TlBr (No. 194), (11-20) facet, 11.2 Å thick layer by PBEsol => IP 5.1 eV
Sr4TaTi3O12 (No. 229), neutral B at an interstitial site (B_i), 40-atom simulation cell by r²SCAN => D(E) averaged from about 0.4 eV below to about 0.4 eV above E_F 0.230 states/eV per atom
PtNb2Se6 (No. 12) by rVV10 => atomic volume 23 Å³ per atom
Sc5Ga2Te (No. 69), neutral missing Te atom (V_Te), 32-atom simulation cell by HISS => D(E) averaged from about 0.4 eV below to about 0.4 eV above E_F 0.677 states/eV per atom
AgIn2Po3At (No. 1), In-site Al (Al_In) (next to 4 Po), 1 out of 8 by HISS+SOC (remark: doubtful) => theoretical E_gap (HOMO-LUMO) 0.165 eV
IrCo3Ni4 (No. 12), neutral antisite Co on the Ir sublattice (Co_Ir), 32-atom supercell, referenced to the pure elements by r²SCAN => defect formation enthalpy ΔH_f -0.3 eV
V2CdCl6 (No. 12) by HSE06 (remark: not the ground state; doubtful: it includes the strain energy of another functional's geometry) => enthalpy of formation -1.7 eV/atom
YRh2Bi2 (No. 59) by r²SCAN => D(E) averaged from about 0.2 eV below to about 0.2 eV above E_F 0.569 states/eV per atom
Sc2ZrIn, slab model of the (100) surface, approximately 13 Å in thickness, {110}-oriented in the parent tetragonal frame, lithium in place of the outermost scandium by PBEsol => work function 3.3 eV
Ti4Ru8SnGe3 (No. 221) by r²SCAN => D_calc 9.770 g/cm3, mean NN distance 2.622 angstrom, lattice parameter a 6.102 angstrom, mean separation ⟨d⟩ between germanium and its 8 closest neighbors 2.629 angstrom, mean separation ⟨d⟩ between tin and its 8 closest neighbors 2.683 angstrom
NaBi2 (No. 227), Na-site K (K_Na), with 25% potassium by PBEsol (remark: doubtful) => D(E) averaged from about 0.4 eV below to about 0.4 eV above E_F 0.411 states/eV per atom
Ti2CrAg (No. 123) by PET-OMat-S (machine-learned potential) => Voigt–Reuss–Hill shear modulus 32.60 GPa, E_Hill 89.63 GPa, elastic stiffness constant C11 197.4 GPa, elastic stiffness constant C12 81.54 GPa, elastic stiffness constant C13 98.41 GPa, elastic stiffness constant C33 136.2 GPa